First-principles data

Si5Ge3 [#215]
functional: revPBE
transverse acoustic velocity v_T in polycrystalline form: 4.089 km s⁻¹
θ_D from the mean sound velocity: 479.6 K

TiTaNbHf2C5 [#44]
functional: PET-MAD-S 1.6 (machine-learned potential)
transverse acoustic velocity v_T in polycrystalline form: 4.026 km s⁻¹
θ_D from the mean sound velocity: 588.0 K

FeCo2Pd3 [Cm]
functional: EAM (force field)
transverse acoustic velocity v_T in polycrystalline form: 2.135 km s⁻¹
θ_D from the mean sound velocity: 303.5 K

Cd2As3P [#5]
functional: GGA-PBEsol
transverse acoustic velocity v_T in polycrystalline form: 1.992 km s⁻¹
θ_D from the mean sound velocity: 230.1 K

Mg8CaSr3 [#156]
functional: MACE-MPA-0 (machine-learned potential)
transverse acoustic velocity v_T in polycrystalline form: 2.690 km s⁻¹
θ_D from the mean sound velocity: 283.7 K

Sn4S5TeSe2 [#8]
functional: r²SCAN
transverse acoustic velocity v_T in polycrystalline form: 2.255 km s⁻¹
θ_D from the mean sound velocity: 251.6 K

Co3SrBa2O6 [#5]
functional: rigid-ion Morse (force field)
transverse acoustic velocity v_T in polycrystalline form: 2.229 km s⁻¹
θ_D from the mean sound velocity: 291.7 K

V3WNb2C3 [#146]
functional: PET-OMat-S (machine-learned potential)
transverse acoustic velocity v_T in polycrystalline form: 3.411 km s⁻¹
θ_D from the mean sound velocity: 491.8 K

La2Br5Cl [#6]
functional: GGA-PBEsol
transverse acoustic velocity v_T in polycrystalline form: 1.819 km s⁻¹
θ_D from the mean sound velocity: 195.2 K

Sr5Ca3 [I4/mmm]
functional: SevenNet-l3i5 (machine-learned potential)
transverse acoustic velocity v_T in polycrystalline form: 1.592 km s⁻¹
θ_D from the mean sound velocity: 144.2 K

Hf4As2O4BrCl [P1]
functional: MACE-MPA-0+D3(BJ) (machine-learned potential)
transverse acoustic velocity v_T in polycrystalline form: 2.190 km s⁻¹
θ_D from the mean sound velocity: 291.2 K

Ca15Sr2Ba [#12]
functional: MACE-MPA-0 (machine-learned potential)
transverse acoustic velocity v_T in polycrystalline form: 1.957 km s⁻¹
θ_D from the mean sound velocity: 183.3 K